otherwise H-terminated Si(001)-(2×1) with rebonded SB steps, reaction SiCl4(g) → SiCl3* + Cl* (dissociative adsorption) at the two atoms of the upper terrace's last dimer (bare Si and bare Si), 4.73 nm² supercell
functional: transition-state theory on RPBE//r2SCAN+rVV10
remark: r2SCAN+rVV10 missed its lab check on barriers; a barrierless path may exist
log10 of the rate of crossing the barrier in s⁻¹ (from the gas at 1 Torr, per free site, 400 °C): -3.7
log10 of the rate of crossing the barrier in s⁻¹ (from the gas at 1 Torr, per free site, 600 °C): -2.4
log10 of the rate of crossing the barrier in s⁻¹ (from the gas at 1 Torr, per free site, 800 °C): -1.5
log10 of the rate of crossing the barrier in s⁻¹ (from the gas at 1 Torr, per free site, 1000 °C): -0.9

dimerized Si0.5Ge0.5(100)-(2×1) with all dimer atoms singly capped by hydrogen, etch step (*Ge)2(*GeH)SiH + H2O(g) → (*Ge)(*GeH)SiH(OH) + *GeH (H2O breaking the Si-Ge back bond), reacting Si: initial d(Si-H) = 1.49 Å, d(Si-Ge) = 2.38, 2.39, 2.45 Å, 2.39 Å bond broken, 1.22 nm² supercell
functional: transition-state theory on r2SCAN+rVV10
remark: this method missed its lab check on barriers; one random arrangement of the alloy
log10 of the rate of crossing the barrier in s⁻¹ (from the gas at 1 Torr, per free site, 25 °C): -16.9
log10 of the rate of crossing the barrier in s⁻¹ (from the gas at 1 Torr, per free site, 250 °C): -8.8
log10 of the rate of crossing the barrier in s⁻¹ (from the gas at 1 Torr, per free site, 600 °C): -4.3
log10 of the rate constant of crossing the barrier in s⁻¹ (from the adsorbed state, 25 °C): -11.9
log10 of the rate constant of crossing the barrier in s⁻¹ (from the adsorbed state, 250 °C): -2.4